Q: What does r²SCAN with HSE06 band edges give for a N vacancy defect (Vac_N) in Ca₃B₂N₄ (Pnnm) (Wyck. 8h, x/a = 0.23, y/b = 0.41, z/c = 0.16) (remark: further charges may be stable)?
A: The number of unpaired electrons in the +1 charge state is 0.00 and the number of unpaired electrons in the 0 charge state is 1.

Task: estimate the r²SCAN+rVV10 with HSE06 band edges result for Sn on Sb's site in Cs3Al2Sb3 (P21/m) (site 2e at 0.32 0.25 0.46).
Answer: number of unpaired electrons in the +1 charge state 0.00, number of unpaired electrons in the 0 charge state 1 and number of unpaired electrons in the -1 charge state 0.00

Task: estimate the r²SCAN with HSE06 band edges result for a Se vacancy defect (Vac_Se) in RhPSe (P2₁3) (remark: further charges may be stable).
Answer: number of unpaired electrons in the +2 charge state 0.00, number of unpaired electrons in the +1 charge state 1, number of unpaired electrons in the 0 charge state 0.00 and number of unpaired electrons in the -1 charge state 1

Task: estimate the r²SCAN with HSE06 band edges result for C on N's site in Sr2BN2F (Pnma) (site 4c at 0.15 0.25 0.93).
Answer: number of unpaired electrons in the +1 charge state 2, number of unpaired electrons in the 0 charge state 1 and number of unpaired electrons in the -1 charge state 0.00

Task: estimate the r²SCAN with HSE06 band edges result for a P vacancy defect (Vac_P) in 2-manganese tetraphosphide (2i Wyckoff site with reduced coordinates (0.3, 0.65, 0.42)) (remark: further charges may be stable).
Answer: number of unpaired electrons in the 0 charge state 1, number of unpaired electrons in the -2 charge state 1 and number of unpaired electrons in the -3 charge state 2

Task: estimate the r²SCAN with HSE06 band edges result for interstitial H (Hᵢ) in zinc hexafluorostannate (ZnSnF₆) (R3̄).
Answer: number of unpaired electrons in the +1 charge state 0.00, number of unpaired electrons in the 0 charge state 1 and number of unpaired electrons in the -1 charge state 0.00

Task: estimate the r²SCAN with HSE06 band edges result for a Zn vacancy defect (Vac_Zn) in ZnBe₂S₃ (Fdd2) (remark: further charges may be stable).
Answer: number of unpaired electrons in the +2 charge state 0.00, number of unpaired electrons in the -1 charge state 1 and number of unpaired electrons in the -2 charge state 0.00

Task: estimate the r²SCAN with HSE06 band edges result for a S self-interstitial (Sᵢ) in ordered BeSe₀.₅S₀.₅ (I4̄2d).
Answer: number of unpaired electrons in the +2 charge state 0.00, number of unpaired electrons in the +1 charge state 1, number of unpaired electrons in the 0 charge state 0.00 and number of unpaired electrons in the -2 charge state 0.00

Task: estimate the r²SCAN with HSE06 band edges result for Mg incorporated on the La sublattice (Mg_La) in monoclinic lanthanum monosilicate (Wyckoff position 4e at (0.01, 0.12, 0.23)).
Answer: number of unpaired electrons in the +2 charge state 1, number of unpaired electrons in the +1 charge state 0.00 and number of unpaired electrons in the -1 charge state 0.00

Task: estimate the r²SCAN+rVV10 with HSE06 band edges result for interstitial Te in CaAgSbTe3 (P21/m).
Answer: number of unpaired electrons in the +2 charge state 0.00, number of unpaired electrons in the +1 charge state 1, number of unpaired electrons in the 0 charge state 0.00 and number of unpaired electrons in the -2 charge state 0.00

Q: What does r²SCAN with HSE06 band edges give for Cd on the Bi site (Cd_Bi) in Ag₃BiCd₂O₆ (C2/m) (remark: further charges may be stable)?
A: The number of unpaired electrons in the 0 charge state is 1.

Task: estimate the r²SCAN with HSE06 band edges result for Si incorporated on the As sublattice (Si_As) in MgZn₂(AsO₄)₂ (P2₁/c).
Answer: number of unpaired electrons in the +2 charge state 1, number of unpaired electrons in the +1 charge state 0.00, number of unpaired electrons in the 0 charge state 1 and number of unpaired electrons in the -1 charge state 0.00

Q: What does r²SCAN+rVV10 with HSE06 band edges give for F incorporated on the S sublattice (F_S) in germanium(IV) sulfide (GeS₂) (P4₂/nmc)?
A: The number of unpaired electrons in the +1 charge state is 0.00, the number of unpaired electrons in the 0 charge state is 1 and the number of unpaired electrons in the -1 charge state is 0.00.

Task: estimate the r²SCAN+rVV10 with HSE06 band edges result for Nb incorporated on the Hf sublattice (Nb_Hf) in Tl₂HfSe₃ (P2₁/m).
Answer: number of unpaired electrons in the +1 charge state 0.00, number of unpaired electrons in the 0 charge state 1, number of unpaired electrons in the -1 charge state 2 and number of unpaired electrons in the -2 charge state 3

Task: estimate the r²SCAN+rVV10 with HSE06 band edges result for interstitial O in Tl2TeO3 (P21/c) (remark: further charges may be stable).
Answer: number of unpaired electrons in the +2 charge state 0.00, number of unpaired electrons in the 0 charge state 0.00, number of unpaired electrons in the -1 charge state 1 and number of unpaired electrons in the -2 charge state 0.00

Task: estimate the r²SCAN with HSE06 band edges result for Si incorporated on the Sb sublattice (Si_Sb) in BiSnSbO₆ (P3̄1c) (remark: further charges may be stable).
Answer: number of unpaired electrons in the 0 charge state 1 and number of unpaired electrons in the -1 charge state 0.00

Q: What does r²SCAN with HSE06 band edges give for N incorporated on the S sublattice (N_S) in wurtzite-stannite CZGS (Pmn2₁) (Wyckoff site 2a, x = 0, y = 0.68, z = 0.36) (remark: further charges may be stable)?
A: The number of unpaired electrons in the 0 charge state is 1 and the number of unpaired electrons in the -1 charge state is 0.00.

Task: estimate the r²SCAN with HSE06 band edges result for a Zn vacancy defect (Vac_Zn) in ordered ZnSe₀.₂₅S₀.₇₅ (P4̄3m) (remark: further charges may be stable).
Answer: number of unpaired electrons in the +2 charge state 0.00, number of unpaired electrons in the -1 charge state 1 and number of unpaired electrons in the -2 charge state 0.00

Q: What does r²SCAN with HSE06 band edges give for Mg on the Cu site (Mg_Cu) in Cu₂MgTiS₄ (I4̄2m) (remark: further charges may be stable)?
A: The number of unpaired electrons in the +1 charge state is 0.00 and the number of unpaired electrons in the 0 charge state is 1.

Q: What does r²SCAN with HSE06 band edges give for N incorporated on the O sublattice (N_O) in palmierite (lead potassium sulfate) (6c site (0, 0, 0.33))?
A: The number of unpaired electrons in the +2 charge state is 1, the number of unpaired electrons in the +1 charge state is 0.00, the number of unpaired electrons in the 0 charge state is 1 and the number of unpaired electrons in the -1 charge state is 0.00.

Q: What does r²SCAN with HSE06 band edges give for S on the Zn site (S_Zn) in Zn₃P₂S₈ (P4̄n2) (Wyck. 4h, x/a = 0, y/b = 0.5, z/c = 0.02) (remark: further charges may be stable)?
A: The number of unpaired electrons in the 0 charge state is 0.00, the number of unpaired electrons in the -1 charge state is 1 and the number of unpaired electrons in the -2 charge state is 0.00.

Q: What does r²SCAN with HSE06 band edges give for Li incorporated on the Be sublattice (Li_Be) in Na₂BeB₂O₅ (C2/c) (remark: further charges may be stable)?
A: The number of unpaired electrons in the 0 charge state is 1 and the number of unpaired electrons in the -1 charge state is 0.00.

Task: estimate the r²SCAN with HSE06 band edges result for K vacancy in KNaLaNbO5 (P4/nmm) (remark: further charges may be stable).
Answer: number of unpaired electrons in the 0 charge state 1 and number of unpaired electrons in the -1 charge state 0.00

Q: What does r²SCAN with HSE06 band edges give for Cl incorporated on the O sublattice (Cl_O) in Nb₂O₂(SO₄)₃ (Pna2₁) (Wyckoff site 4a, x = 0.12, y = 0.65, z = 0.23) (remark: further charges may be stable)?
A: The number of unpaired electrons in the +1 charge state is 0.00 and the number of unpaired electrons in the 0 charge state is 1.

Task: estimate the r²SCAN+rVV10 with HSE06 band edges result for a Te self-interstitial (Teᵢ) in Ca₅MgTe₆ (C2/m) (remark: further charges may be stable).
Answer: number of unpaired electrons in the +2 charge state 0.00, number of unpaired electrons in the +1 charge state 1, number of unpaired electrons in the 0 charge state 0.00 and number of unpaired electrons in the -2 charge state 0.00

Q: What does r²SCAN with HSE06 band edges give for a Mg vacancy defect (Vac_Mg) in Ba₂Mg(BO₃)₂ (R3̄m)?
A: The number of unpaired electrons in the 0 charge state is 0.00, the number of unpaired electrons in the -1 charge state is 1 and the number of unpaired electrons in the -2 charge state is 0.00.

Task: estimate the r²SCAN+rVV10 with HSE06 band edges result for Mn incorporated on the Al sublattice (Mn_Al) in AgAlTeSe (I2₁2₁2₁) (remark: further charges may be stable).
Answer: number of unpaired electrons in the 0 charge state 4 and number of unpaired electrons in the -1 charge state 5

Task: estimate the r²SCAN with HSE06 band edges result for Ga vacancy in MgGa2O4 (P4122) (site 4b at 0.5 0.24 0).
Answer: number of unpaired electrons in the -2 charge state 1 and number of unpaired electrons in the -3 charge state 0.00

Q: What does r²SCAN with HSE06 band edges give for a Li vacancy defect (Vac_Li) in ferroelectric lithium metatantalate (R3c) (remark: further charges may be stable)?
A: The number of unpaired electrons in the +1 charge state is 0.00, the number of unpaired electrons in the 0 charge state is 1 and the number of unpaired electrons in the -1 charge state is 0.00.

Task: estimate the r²SCAN with HSE06 band edges result for Ni incorporated on the Zn sublattice (Ni_Zn) in ordered ZnGe₀.₅Si₀.₅N₂ (I4̄) (2c site (0, 0.5, 0.25)).
Answer: number of unpaired electrons in the +1 charge state 3, number of unpaired electrons in the 0 charge state 2 and number of unpaired electrons in the -1 charge state 1

Q: What does r²SCAN with HSE06 band edges give for O vacancy in GaVO4 (Cmcm) (site 8f at 0 0.24 0.03) (remark: further charges may be stable)?
A: The number of unpaired electrons in the +2 charge state is 0.00, the number of unpaired electrons in the +1 charge state is 1, the number of unpaired electrons in the 0 charge state is 0.00 and the number of unpaired electrons in the -1 charge state is 1.

Q: What does r²SCAN+rVV10 with HSE06 band edges give for a Sc self-interstitial (Scᵢ) in YScSe₃ (C2/m) (remark: further charges may be stable)?
A: The number of unpaired electrons in the +3 charge state is 0.00 and the number of unpaired electrons in the +2 charge state is 1.